CsVN2 (Fd-3m, cubic) by r²SCAN => density 4.89 g/cm³, energy above competing phases -198 meV/atom, cohesive energy 4.70 eV/atom
Nd2InTe (Cmcm) by r²SCAN+rVV10 => density 7.10 g/cm³, energy above competing phases -11 meV/atom, states at Fermi level 0.51 per eV per atom
CsMgCl3 (P63/mmc) by r²SCAN+rVV10 => density 3.19 g/cm³, energy above competing phases -26 meV/atom, cohesive energy 3.66 eV/atom; vs measured: density = 3.07 g/cm³ (hexagonal, CsNiCl3 type, single crystal, directly measured density)
V6GaBi (Pm-3, cubic) by r²SCAN => density 7.89 g/cm³, energy above competing phases 101 meV/atom, cohesive energy 4.20 eV/atom, states at Fermi level 0.20 per eV per atom
CdZnS2 (P-4m2, tetragonal) by r²SCAN => density 4.50 g/cm³, energy above competing phases 20 meV/atom, cohesive energy 2.99 eV/atom
PbSn3O5 (P21, monoclinic) by r²SCAN => density 7.11 g/cm³, energy above competing phases 409 meV/atom, cohesive energy 4.13 eV/atom
Cu3Au-type ScIr3 by r²SCAN => density 17.17 g/cm³, energy above competing phases 6 meV/atom, cohesive energy 6.99 eV/atom, states at Fermi level 1.05 per eV per atom
LuTe3 (Cmcm, orthorhombic) by r²SCAN+rVV10 => density 7.96 g/cm³, energy above competing phases 30 meV/atom, cohesive energy 3.96 eV/atom, states at Fermi level 0.20 per eV per atom